{"formula": "Hf2CuAs4", "sg": "P-4m2", "xc": "LAK", "density of states N(E) averaged over approximately EF ± 0.2 eV [states/eV per atom]": 0.167}
{"formula": "Ti2VMo2", "sg": "R-3m", "xc": "HISS", "density of states N(E) averaged over approximately EF ± 0.2 eV [states/eV per atom]": 0.750, "Voigt–Reuss–Hill shear modulus [GPa]": 61.96, "VRH Young's modulus [GPa]": 168.2, "elastic modulus C11 [GPa]": 280.9, "elastic modulus C12 [GPa]": 177.7, "elastic modulus C13 [GPa]": 136.2}
{"formula": "Li3YP2", "sg": "P-3m1", "xc": "CAM-B3LYP", "calculated energy band gap [eV]": 3.3}
{"formula": "Pt3Au2", "sg": "P-3m1", "xc": "DFT-PBEsol", "elastic modulus C33 [GPa]": 313.4, "elastic modulus C44 [GPa]": 22.93, "Poisson's ratio νH in the Hill approximation": 0.404, "longitudinal sound velocity vl (polycrystalline) [km s⁻¹]": 3.831, "transverse elastic wave velocity in the polycrystal [km s⁻¹]": 1.535, "Debye temperature ΘD from the average sound velocity [K]": 206.3}
{"formula": "yuanjiangite (AuSn)", "xc": "DFT-HSE06", "remark": "doubtful: the k-mesh, or the interpolation on it, may be too coarse; without LO-TO splitting", "highest phonon wavenumber at q = 0 (without LO–TO splitting) [cm-1]": 154}
{"formula": "Hf3S3Se2Te", "sg": "P3m1", "case": "(0001) in-plane biaxial strain of +0.75%", "xc": "DFT (LDA)", "density of states N(E) averaged over approximately EF ± 0.2 eV [states/eV per atom]": 0.187, "strain energy [meV atom⁻¹]": 0.812, "mean in-plane normal stress in the tension-positive convention [GPa]": 1.008}
{"formula": "Ga4AlSb5", "sg": "Imm2", "observed": "Al0.2Ga0.8Sb (alloy, F-43m): band gap 0.94 eV (300 K, cast ingot, p-type 8.6e17 to 2.8e18 cm-3, optical)", "xc": "MN15-L", "calculated minimum direct energy gap [eV]": 1.122}
{"formula": "osmium monoboride", "sg": "I41md", "xc": "DFT (LDA)", "density of states N(E) averaged over approximately EF ± 0.2 eV [states/eV per atom]": 0.532, "average electron speed at the Fermi level [10⁵ m/s]": 3.905, "polarization-averaged intraband plasma energy [eV]": 5.071, "intraband plasma frequency ωp (E ∥ ab) [eV]": 5.219, "intraband plasma energy for polarisation parallel to the c axis [eV]": 4.762, "⟨ρλ⟩ (orientational average) [10⁻¹⁶ Ω m²]": 9.057}